Computed values

Within r²SCAN, Ni2Al3(10-10) surface (P-3m1, No. 164) (D513 structure, 17.3 Å slab, cut between atomic planes 1.16 Å apart, with Al outermost on one side and Ni and Al on the other, reconstructed in a cell of 6.30 × 6.30 Å at 101°, on the side cut with Ni and Al outermost, for the outermost Al atom) is found to have a partial charge from Bader analysis of 1.21 e and a shortest aluminum-nickel distance of 2.317 Å.
Within r²SCAN, the (0001) facet of ZnO (zinc oxide) (P63mc, No. 186) (wurtzite-type slab 20.9 Å thick, stepped surface with cell edges of 6.48 and 6.48 Å enclosing 60°, for the zinc atom 1.65 Å deeper than the top atom of one face) (remark: may depend on the slab's thickness) is found to have a partial charge from Bader analysis of 1.23 e and a shortest zinc-oxygen distance of 1.878 Å.
Within r²SCAN, the (0001) surface of SiO2 (P3121) (α-quartz structure, 16.2 Å slab, cut between atomic planes 0.54 Å apart, with O outermost on both sides, reconstructed in a cell of 4.91 × 8.51 Å, for the O atom 0.17 Å below the outermost atom) (remark: the slab may have begun to change phase, so it may depend on the thickness; the clean faces are a reconstruction, which may need heat to form; may depend on the slab's thickness) is found to have a partial charge from Bader analysis of -1.62 e and a shortest oxygen-silicon distance of 1.609 Å.
The (110) facet of PbSe (lead selenide) (Fm-3m, No. 225) (Pb atom 2.00 Å beneath the outermost atom of a slab with a stepped cut, thickness 17.5 Å, in-plane cell 6.18 Å × 8.74 Å) was studied in r²SCAN, where its partial charge from Bader analysis equals 0.92 e and its shortest lead-selenium distance equals 2.862 Å.